rev-vdW-DF2 run on alpha-cristobalite SiO2 (101) surface carrying 4.9 × 10¹⁴ single silanols/cm², band of the rock of CH3 bonded to N (mixed with the antisymmetric deformation of CH3 bonded to N; the highest in wavenumber of 5 such; one mode per cell) at the reacting site after the step O-H* + SiMe2(NMe2)2 → O-SiMe(NMe2)2* + CH4, supercell cross-section 1.6 nm² (remark: such values missed their lab check in r2SCAN+rVV10; the product may have lower forms) finished: harmonic wavenumber = 1286 cm-1
BEEF-vdW on rescaled rev-vdW-DF2 geometries run on Zn in place of one Si atom 0.6 Å below the Si-terminated hexagonal MoSi2(10-11) surface (remark: the same calculation in rev-vdW-DF2 missed its lab check on pure metals) finished: substitution energy (Zn taken from solid Zn, Si returned to solid Si) = 0.35 eV, segregation energy (from the like site 4.5 Å deep, negative if this site is favored) = -0.65 eV
r2SCAN+rVV10 run on MoF6 on substrate-free graphene, not dissociated, surface concentration 0.77E14 cm-2 finished: deformation energy of the surface = 0.00 eV, deformation energy of the adsorbate = 0.06 eV, interaction energy of the deformed adsorbate and surface = -0.67 eV, nonlocal dispersion term of the adsorption energy = -0.20 eV
r2SCAN run on wurtzite AlN (P63mc), O on N's site next to a vacancy of N, charge -2, atom: N with 4 Al at 1.83 to 1.91 Å, 3.2 Å from the defect finished: Bader charge of N (ground state) = -2.43 e, change in the Bader charge of N (from the perfect crystal) = -0.03 e
r2SCAN run on substitutional nitrogen impurity (N_O) in an amorphous oxide of In and Ga in the atomic ratio 1:1, O site originally coordinated by two Ga at 1.88 and 1.93 Å and one In at 2.17 Å (remark: a learned potential made the glass; not checked against measurements, and a related check on crystals missed; one site in one model) finished: reaction energy of filling the O vacancy (negative if favourable) (from ½N2, charge 0 when empty and -1 when filled, Fermi level at the conduction band minimum) = 0.29 eV, reaction energy of filling the O vacancy (negative if favourable) (from ½N2, charge +2 when empty and -1 when filled, Fermi level at the conduction band minimum) = 1.42 eV
RPBE//rev-vdW-DF2 run on the reaction NH* → H* + N* on Si-terminated CoSi2(111) finished: activation barrier from the adsorbed reactant = 1.69 eV
ωB97M-V//PBE0-D3(BJ) run on gas-phase reaction BH2OCH(CH2N(CH3)2)(CH3) → CH3CHCHN(CH3)CH3 + BH2OH (remark: not checked against measurements) finished: reaction enthalpy at 298 K = 87.4 kJ/mol
HSE06 run on ZnNi3La3 (Cmcm), r2SCAN-optimized geometry with lattice parameters a < b < c finished: product ρλ of resistivity and mean free path (constant mean free path, along a) = 14.5 ×10⁻¹⁶ Ω m², product ρλ of resistivity and mean free path (constant mean free path, along b) = 29.3 ×10⁻¹⁶ Ω m², product ρλ of resistivity and mean free path (constant mean free path, along c) = 22.1 ×10⁻¹⁶ Ω m², product ρλ of resistivity and mean free path (constant mean free path, from the conductivity's mean over directions) = 20.3 ×10⁻¹⁶ Ω m²
LC-ωPBE-D3(BJ)/SMD//B3LYP-D4 run on cleavage of the B–O bond in the [BF2(OH)-OH]⁻ anion by aqueous HF, 3 additional explicit water molecules, 1 M etchant, dissociative pathway (remark: this method missed its lab check) finished: Gibbs energy of the reactant complex relative to the separated reactants (25 °C) = 10.0 kJ/mol, Gibbs energy of the intermediate relative to the separated reactants (with the bond broken and nothing in its place, 25 °C) = 63.9 kJ/mol, Gibbs energy of the product complex relative to the separated reactants (25 °C) = -5.5 kJ/mol
r2SCAN+rVV10 run on Pca2_1 Hf0.5Zr0.5O2 (101) slab in vacuum (8 cation layers), polar c axis, layer-by-layer Hf/Zr ordering, coverage of 1 H2O on each face with 1 H⁺ relocated from the positive to the negative face, both per 37 Å² (remark: not checked against measurements; sensitive to the arrangement of H; the k-mesh can miss a band edge) finished: electron affinity (from the bulk band edge, polarization's positive face) = 1.79 eV, electron affinity (from the bulk band edge, polarization's negative face) = 2.08 eV
ωB97M-V//ωB97X-D3(BJ) run on loss of F⁻ from SF2Br on gas-phase electron attachment to leave neutral SFBr (remark: not checked against measurements) finished: thermochemical threshold energy at 0 K = -1.27 eV
HISS run on an O vacancy holding one H in amorphous In-Ga-Zn oxide (In:Ga:Zn = 2:1:1) (remark: a learned potential made the glass; not checked against measurements; some of its traps are shallow in r2SCAN, and may ionise in a larger cell) finished: standard deviation over sites of the transition level (+1/-1) = 0.32 eV, standard deviation over sites of the transition level (+1/-1, after any downhill hop at each charge) = 0.27 eV